First-principles data

Y3Si2 (Immm) by DFT-r2SCAN -> nearest neighbours (Si–Si) 2.46 Å, nearest neighbours (Y–Si) 2.87 Å
C4H3BrClN3 (P21/c) by r2SCAN+rVV10 -> nearest neighbours (H–N) 1.02 Å, nearest neighbours (C–H) 1.08 Å, nearest neighbours (C–N) 1.31 Å, nearest neighbours (C–C) 1.37 Å, nearest neighbours (C–Cl) 1.75 Å, nearest neighbours (C–Br) 1.88 Å
triclinic Ir12Zr4B15 (P-1) by DFT-r2SCAN -> nearest neighbours (B–B) 1.76 Å, nearest neighbours (Ir–B) 2.13 Å, nearest neighbours (Zr–B) 2.54 Å
cubic Ga12AuLa4 (Im-3m) by DFT-r2SCAN -> nearest neighbours (Au–Ga) 2.76 Å, nearest neighbours (Ga–Ga) 2.81 Å, nearest neighbours (La–Ga) 3.16 Å